Simulation summary

K2BiAsSnS6 in P3; HSE06@PBE; calculated minimum direct energy gap 2.245 eV
Sr2TiNbO6 in P4/mmm, +2.25% shear strain between [110] and [001]; SCAN; density of states within about 0.2 eV of the Fermi energy 0.214 states/eV per atom